Computed values

We ran HSE06 on C_O-Mg_Hf in o-HfO2 in Pca21 (in its lowest form at each charge) (remark: the supercell may bias an open shell's anisotropy; not checked against measurements) and found that its ε(+2/+1) − E_VBM at ΔV/V = -1.5% (hydrostatic) is 3.515 eV, its ε(+2/+1) − E_VBM at ΔV/V = +1.5% (hydrostatic) is 3.627 eV, its thermodynamic transition level ε(+2/+1) relative to the valence band maximum under -2% biaxial strain in the (001) plane is 3.473 eV, its thermodynamic transition level ε(+2/+1) relative to the valence band maximum under +2% biaxial strain in the (001) plane is 3.635 eV, its CTL (+2/+1) referenced to the valence band edge at -1% strain, uniaxial loading along [100] is 3.511 eV and its CTL (+2/+1) referenced to the valence band edge at +1% strain, uniaxial loading along [100] is 3.626 eV. When As_Si-Zn_Si in Si (in its lowest form at each charge) is calculated with HSE06 (remark: the spin is unsure), the ε(+1/0) − E_VBM at ΔV/V = -1.5% (hydrostatic) is 0.013 eV and the ε(+1/0) − E_VBM at ΔV/V = +1.5% (hydrostatic) is 0.030 eV.